CsRbSc2Te4 [P-6m2] by r²SCAN => static relative permittivity 13.9
RbKAuAs [Ama2] by HSE => theoretical energy band gap 1.61 eV
Nb5VMo2 [C2], -4.5% uniaxial strain along [100], other dimensions held by PET-OMat-S (machine-learned potential) => softest optical mode frequency at q = 0 (negative if unstable) 151.3 1/cm
TeTi5 [C2/m] by r2SCAN+SOC => theoretical energy band gap 0.00 eV
CuO4Sr2Zn [P4/mmm] by HSE => theoretical energy band gap 0.00 eV
HfI6V [P-31m] by DFT-LDA (remark: not the ground state; doubtful: it includes the strain energy of another functional's geometry) => E_f -1.08 eV/atom
CuRh2Pt [I4/mmm] by AM05 => average vF 2.829 10⁵ m/s
Na3LaAc2Te6 [C2/m] by PET-OMat-S (machine-learned potential) => shear sound speed (polycrystalline) 1.584 km s⁻¹, θD from elastic constants 157.9 K